Simulation summary

Pb2CGe in P-4m2, #115 / DFT (LDA) / lowest ω_opt(Γ) (< 0 if imaginary) 40.80 cm^-1
CsScF4 in I-4m2, #119 / DFT-PBEsol (remark: doubtful) / lowest ω_opt(Γ) (< 0 if imaginary) -77.99 cm^-1
tetragonal perovskite BaTiO3, under 8 GPa pressure / PET-OMAD-S (machine-learned potential) / lowest ω_opt(Γ) (< 0 if imaginary) -42.53 cm^-1
PbSi4Ge5 in I-4m2, #119 / SevenNet-0 (machine-learned potential) / lowest ω_opt(Γ) (< 0 if imaginary) 27.20 cm^-1
Gd2TiAlO6 in Fm-3m, #225 / SevenNet-l3i5 (machine-learned potential) / lowest ω_opt(Γ) (< 0 if imaginary) -236.7 cm^-1
Bi2SbS3 in P3m1 / DFT (LDA) / lowest ω_opt(Γ) (< 0 if imaginary) 22.24 cm^-1
O3-type NaCrS2 in R-3m / DFT-r2SCAN / lowest ω_opt(Γ) (< 0 if imaginary) 149.3 cm^-1
FeCoNi2 in R-3m, #166 / EAM (force field) / lowest ω_opt(Γ) (< 0 if imaginary) 88.09 cm^-1
cubic perovskite MgSnO3 / DFT-PBEsol / lowest ω_opt(Γ) (< 0 if imaginary) -250.0 cm^-1 / mean electronic dielectric constant ε∞ 4.232 / orientationally averaged refractive index in the long-wavelength limit 2.057 / Δn (ne − no) 0.000
ordered Mg0.5Zn0.5O in R-3m, #166 / MACE-MPA-0 (machine-learned potential) / lowest ω_opt(Γ) (< 0 if imaginary) 152.2 cm^-1
tetragonal YNbO4 in I4_1/a, #88 / DFT-PBEsol / lowest ω_opt(Γ) (< 0 if imaginary) 101.0 cm^-1 / mean electronic dielectric constant ε∞ 4.871 / orientationally averaged refractive index in the long-wavelength limit 2.207 / Δn (ne − no) -0.065
zinc-blende CdTe in F-43m, +3% shear strain between [110] and [001] / DFT (LDA) / lowest ω_opt(Γ) (< 0 if imaginary) 150.4 cm^-1